Computed values

| formula | space group | system | functional | density of states within about 0.2 eV of the Fermi level [states/eV per atom] |
|---|---|---|---|---|
| trigonal Al3CuMo4 | #156 | at the lattice parameters of Ti4CuAl3 | PBEsol | 0.868 |